- Li1 Pb1 Pd2 (Fm-3m): r2SCAN meta-GGA crystallographic density Dx 10.66 g/cm³, cohesive energy 3.58 eV atom⁻¹, electronic DOS g(EF) 0.40 per eV per atom